Simulation summary

[HSE06] Mg₃HgSe₄ (P4̄3m), (110) surface plane, MgHgSe₂ termination above Mg₂Se₂, from the bulk band edges: electron affinity = 4.44 eV
[r2SCAN+rVV10] Sr₂SiTe₂S₂ (P2₁/m), (001) surface plane, Sr termination above Te and 2 S, from the bulk band edges: electron affinity = 2.27 eV
[HSE06] Tl₄Nb₂S₁₁ (P1̄), (001) surface plane, Tl termination above S, from the bulk band edges: electron affinity = 3.56 eV
[HSE06] scheelite-type CaMoO₄, (001) surface plane, 2 O termination above CaMo, from the bulk band edges: electron affinity = 3.67 eV
[r2SCAN] Sr3CaCu4O8 (Pmmm), (111) surface, ending in CuO over SrO, CuO and CaO, from the bulk band edges: electron affinity = 4.68 eV
[HSE06] BaGa₂Se₄ (Cccm), (011) surface plane, 2 Se termination above BaGa₂, from the bulk band edges: electron affinity = 3.60 eV
[r2SCAN+rVV10] α-UO₂(OH)₂, (001) surface plane, OH termination above O, from the bulk band edges: electron affinity = 5.17 eV
[HSE06] Rb₂Gd₄Cu₄S₉ (C2/m), (001) surface plane, S termination above Gd, from the bulk band edges: electron affinity = 2.96 eV
[HSE06] Ag₂GaBSe₄ (I4̄), (110) surface plane, Se termination above AgB, from the bulk band edges: electron affinity = 4.11 eV
[HSE06] zircon-type CaCrO₄, (101) surface plane, O termination above Cr, O and 2 O, from the bulk band edges: electron affinity = 6.21 eV
[r2SCAN+rVV10] K₃DyAs₂S₈ (C2/c), (010) surface plane, K (out of KS₂) termination above half a layer of K, 2 S (out of KS₂) and 2 As, from the bulk band edges (remark: 4f levels left out): electron affinity = 2.65 eV
[r2SCAN] Sc2IrO6 (P42/mnm), (100) surface, ending in O over 2 O, from the bulk band edges: electron affinity = 6.82 eV
[HSE06] ZrAuIn (F4̄3m), (311) surface plane, half a layer of Au termination above In, from the bulk band edges: electron affinity = 3.89 eV
[r2SCAN] Na₄SnO₄ (P1̄), (010) surface plane, O termination above O and 2 Na, from the bulk band edges: electron affinity = 3.81 eV
[r2SCAN+rVV10] Pd(AsF₆)₂ (P1̄), (011̄) surface plane, F termination above F and F, from the bulk band edges: electron affinity = 7.62 eV
[r2SCAN+rVV10] Mg₄TeSe₂S (P4̄m2), (114) surface plane, Mg₂Se termination above TeS, from the bulk band edges: electron affinity = 3.27 eV
[HSE06] Cr₂TeO₆ (P4₂/mnm), (001) surface plane, CrO₂ termination above TeO₂, from the bulk band edges: electron affinity = 2.76 eV
[r2SCAN+rVV10] Ag₂InGaTe₂Se₂ (C2), (111̄) surface plane, Ag termination above Se, from the bulk band edges: electron affinity = 4.70 eV
[r2SCAN] Mg(NO₃)₂ (Pa3̄), (100) surface plane, O termination above NO, from the bulk band edges: electron affinity = 4.81 eV
[HSE06] Ba₂Cu₃VS₆ (C2/c), (100) surface plane, Ba termination above 3 S, from the bulk band edges: electron affinity = 3.23 eV
[HSE06] Ni₄TiGeO₈ (F4̄3m), (111) surface plane, half a layer of Ni termination above 4 O and Ge, from the bulk band edges: electron affinity = 1.28 eV
[HSE06] Ba₂VN₃ (Cmce), (021) surface plane, Ba termination above N, Ba, N, V, N and BaN₂, from the bulk band edges: electron affinity = 0.12 eV
[HSE06] SrCa3Te4 (Cmmm), (221) surface, ending in SrCaTe2 over Ca2Te2, from the bulk band edges: electron affinity = 2.51 eV
[HSE06] alpha-B, (101̄4) surface plane, B termination above B, from the bulk band edges: electron affinity = 3.33 eV